DFT results

When gaseous NbCl5(NHMe2)⁻ (doublet, anion of: pentachloro(dimethylamine)niobium) is calculated with ωB97X-D3(BJ), the Hirshfeld atomic charge of Nb is 0.56 e, the least positive Hirshfeld partial charge among the chlorine atoms is -0.36 e, the most positive Cl net atomic charge by Hirshfeld partitioning is -0.28 e, the Hirshfeld charge on the dimethylamine ligand is 0.04 e, the unpaired spin population on niobium from Hirshfeld analysis is 0.80 and the minimum Hirshfeld atomic spin population ρ_s(Cl) is 0.00.